DFT results

| Crystal | Symmetry | Theory | V/N [Å³ per atom] |
|---|---|---|---|
| MgIrBi | No. 216 | r2SCAN | 21.8 |